DFT results

HISS run on gamma-Ni2SiO4, substitutional magnesium on the nickel site, substitution level 1/8 finished: calculated widest gap near the Fermi level = 5.835 eV, calculated gap between filled and empty levels = 5.835 eV, net spin moment of the cell = 14 μB, largest spin moment on one atom = 1.765 μB